First-principles data

According to r²SCAN, Ti6Nb3FeRu2 (#65) (-3% [100] uniaxial strain) has a density of states within about 0.4 eV of the Fermi level of 0.784 states/eV per atom, an energy relative to the unstrained cell of 3.881 meV/atom and a uniaxial stress, positive in tension of -2.877 GPa.